Computed values

When TaNb₃N₅ (Cm) is calculated with DFT-r2SCAN, the formation energy is -1.3 eV/atom.
We ran DFT-HSE06 on SrZn2P2 (I4/mmm) and found that its formation energy is -0.7 eV/atom.
We ran PET-OMat-S (machine-learned potential) on MgMnCu₂S₄ (I4̄2m) and found that its formation energy is -0.6 eV/atom.
When Ca₂ZnNBi (P2₁/m) is calculated with rev-vdW-DF2 (remark: doubtful: it includes the strain energy of another functional's geometry), the formation energy is -0.8 eV/atom.